First-principles data

[DFT-PBEsol] ZrPt5GaAl (I4mm, No. 107), compare: mixture: volume in PBEsol = 15.13 Å³ per atom, formation energy in PBEsol = -0.934 eV per atom
[DFT-PBEsol] BaNiP (Pnma), compare: structure: volume in PBEsol = 21.99 Å³ per atom, formation energy in PBEsol = -0.887 eV per atom